First-principles data

crystal & space group & system & functional & remark & result \\
\hline
eldfellite (FeNaS$_2$O$_8$) & - & neutral iron on the sulfur site (Fe$_\text{S}$), 36-atom cell, chemical potentials of the pure elements & DFT (LDA) & not the ground state; doubtful: it includes the strain energy of another functional's geometry & defect formation enthalpy ΔH$_f$ 3.18 eV \\
MoTa$_3$ & - & (100)-cut slab, thickness ≈ 9 Å, indexed as {110} in the underlying cubic cell, V substituted for the outermost Mo & DFT (PBEsol) & - & electron work function 4.79 eV \\
TiMoAl6 & P4/mmm & Hg substituting for Al (next to 8 Al and 4 Ti), 1 in 24 & DFT (LDA) & doubtful: it includes the strain energy of another functional's geometry & substitutional energy 0.97 eV \\
trigonal strontium phosphide (Sr$_3$P$_2$) & P$\bar{3}$m1, #164 & (10$\bar{1}$0) face, film 8.8 angstroms in thickness & WC & doubtful: it includes the strain energy of another functional's geometry & surface formation energy 1.05 J m⁻² \\